Simulation summary

Compound & System & Method & Remark & Energy difference between the polarities (polarized up minus down) [J/m²] \\
\hline
ferroelectric o-phase (Pca21) Hf0.5Zr0.5O2 (001) layer between two grounded Ti-terminated TiN (111) contacts & 8 cation planes thick, ordered alloy, rock-salt TiN strained to fit the film, abrupt single-domain model, polarization counted from cubic fluorite, with Zr in place of all the outermost cations at its top interface & PBEsol on r²SCAN+rVV10 geometries & not checked against measurements & 0.10 \\